Calculated properties

When Fr2 Po1 S2 Sn1 [C2/m, No. 12] is calculated with r2SCAN+rVV10, the mean atomic volume is 41.0 A^3/atom.
We ran r2SCAN+U on Ba2 Co1 Cu2 La1 O7 [Pmmm, No. 47] and found that its mean atomic volume is 13.9 A^3/atom.
We ran DFT (r2SCAN) on Ac1 Au3 O12 Sc4 [Im3̄, No. 204] and found that its mean atomic volume is 12.2 A^3/atom.
When C₁₅H₁₀Br₄N₂ [P1̄, No. 2] is calculated with r2SCAN+rVV10, the mean atomic volume is 12.7 A^3/atom.
When C₁₅H₁₃N₃O₂ [Pc, No. 7] is calculated with r2SCAN+rVV10, the mean atomic volume is 9.6 A^3/atom.
When MnPd14Bi [P4/mmm] is calculated with DFT (r2SCAN), the mean atomic volume is 15.4 A^3/atom.
We ran DFT (r2SCAN) on Ru3 Sc2 Zr1 [P3̄m1, No. 164] and found that its mean atomic volume is 16.6 A^3/atom.
We ran r2SCAN+rVV10 on Rb6ZnCl8 [R-3] and found that its mean atomic volume is 30.7 A^3/atom.
We ran DFT (r2SCAN) on Fe1 Ir4 Ru3 [C2/m, No. 12] and found that its mean atomic volume is 13.8 A^3/atom.
When KCdMnBr5 [C2/c] is calculated with r2SCAN+U+rVV10, the mean atomic volume is 31.9 A^3/atom.
We ran DFT (r2SCAN) on P1 Pt1 Rh1 [Pcca, No. 54] and found that its mean atomic volume is 14.7 A^3/atom.
We ran r2SCAN+rVV10 on B2 F8 Mg1 [C2/m, No. 12] and found that its mean atomic volume is 11.2 A^3/atom.